Calculated properties

ordered Sn$_{0.5}$Ge$_{0.5}$O$_2$ (P2/c, No. 13), -3.6% biaxial strain in the (100) plane
functional: r2SCAN
theoretical E$_{gap}$: 2.8 eV

HfWTi2O8 (Cmm2)
functional: PBEsol+U
theoretical E$_{gap}$: 0.0 eV

In$_7$AlP$_3$Sb$_5$ (P3m1, No. 156), +2.4% biaxial strain in the (0001) plane, other dimensions held
functional: PBEsol
theoretical E$_{gap}$: 0.0 eV

Se (selenium) (P3$_1$21, No. 152)
functional: HSE06
theoretical E$_{gap}$: 1.1 eV
expt.: band gap = 1.74 eV (hexagonal, 300 K, direct)

ordered Hf$_{0.5}$Zr$_{0.5}$O$_2$ (Pc, No. 7), -0.5% biaxial strain in the (010) plane
functional: HSE06@PBE
theoretical E$_{gap}$: 5.7 eV

Mg2Zn5O7 (R3m)
functional: HSE06
theoretical E$_{gap}$: 2.7 eV

Sr$_2$ZrTiO$_6$ (P4mm, No. 99)
functional: PBEsol
theoretical E$_{gap}$: 2.0 eV

ordered GeS$_{0.25}$Te$_{0.75}$ (Pm, No. 6)
functional: HSE06
remark: doubtful
theoretical E$_{gap}$: 0.4 eV